r²SCAN+rVV10 run on Sr-Ta co-doped m-HfO2 (P21/c), 6.25 cat% Sr and 12.5 cat% Ta, σ = 0, single SQS configuration, Hf26Ta4Sr2O64 (remark: not checked against measurements) finished: Hill bulk modulus = 176 GPa, Hill shear modulus = 97 GPa
BEEF-vdW on rev-vdW-DF2 geometries run on bare Cu(110) surface, ordered monolayer of the phosphonic acid C8H19O3P (R-PO(OH)2 → RPO3H* + ½ H2, R = octyl), Γ = 3.72 molecules nm⁻², 1/cell (remark: not checked against measurements; a thicker slab binds a little more weakly) finished: reaction energy per molecule (from the uncoated surface and the gas, negative if favourable) = -1.90 eV
r²SCAN on HSE06 geometries run on cubic diamond (carbon), Zr_C defect, charge -1, spin 1/2, about D2d symmetry, nucleus: C with 3 C at 1.48 to 1.49 Å and 1 Zr at 1.93 Å, 1.93 Å from the atom with the most spin, mean of 4 alike (remark: in a test radical the isotropic part was over 25% off the all-electron value) finished: isotropic ¹³C hyperfine coupling a = -7.47 MHz, axial ¹³C hyperfine coupling b (A∥ = a + 2b) = -0.54 MHz
DFT (r2SCAN) run on amorphous indium gallium zinc oxide with an atomic ratio of In:Ga:Zn = 1:2:1, In atom (bonded to 5 O; 3.80 Å from the defect) at an O vacancy holding two H (charge 0; as two H on metals; the missing O was bonded to 2 Ga and 1 Zn; nearest metals Zn at 1.7 Å, Ga at 1.9 Å, Ga at 2.1 Å, Ga at 3.1 Å and Zn at 3.3 Å) (remark: such values missed their lab check, which had only other elements; a learned potential made the glass) finished: quadrupole coupling C_Q of ¹¹⁵In = 115 MHz, field-gradient asymmetry η = 0.62
DFT (r2SCAN) run on amorphous gallium zinc oxide with an atomic Ga:Zn ratio of 5:1, O atom (bonded to 3 Ga; 3.08 Å from the defect) at interstitial H (charge +1; as a hydroxyl; nearest metals Ga at 2.4 Å, Ga at 2.4 Å, Ga at 2.6 Å, Zn at 2.7 Å and Zn at 3.1 Å) (remark: not checked against measurements; a learned potential made the glass; without the cell's charged background, about 0.2 eV higher per unit of positive charge; with the core hole its sign may differ) finished: initial-state O 1s binding-energy shift (relative to its element's mean in the defect-free film) = 0.28 eV, initial-state O 1s binding-energy shift (relative to the same atom without the defect) = 0.00 eV
r²SCAN on HSE06 geometries run on gallium(III) nitride (GaN), Li_Ga–Fe_Ga center, charge 0, spin 5/2, about C1 symmetry, nucleus: Ga with 4 N at 1.93 to 1.95 Å, 5.54 Å from the atom with the most spin (remark: the ground state is unsure; may be spin-contaminated; the isotropic part lacks core polarization; in a test radical the isotropic part was over 25% off the all-electron value) finished: isotropic ⁶⁹Ga hyperfine coupling a = -19.4 MHz, axial ⁶⁹Ga hyperfine coupling b (A∥ = a + 2b) = 0.31 MHz
rev-vdW-DF2 run on dissociation of RuO(chd)* into RuO* and chd* on Ru(0001), chd: 1,3-cyclohexadiene (remark: the barrier may be too low, as DFT didn't follow the whole path) finished: Ru-C distance in the transition state (breaking bond) = 3.01 Å, magnitude of the transition state's imaginary frequency (rigid slab) = 72 cm-1, net Bader charge on the adsorbate in the transition state = -0.76 e, zero-point correction to the forward barrier = -0.02 eV
DD-RSH-CAM run on cubic Al3InP4 in No. 215, Mo_In defect, ordered phase of the alloy finished: zero phonon line (hole capture at charge 0) = 1.41 eV, relaxation energy (hole capture at charge 0) = 0.25 eV, mean phonon energy (hole capture at charge 0) = 40 meV, lower bound on the Huang Rhys factor (hole capture at charge 0) = 6.2, classical barrier to nonradiative capture (hole capture at charge 0) = 1.36 eV, emission peak if radiative (hole capture at charge 0) = 1.16 eV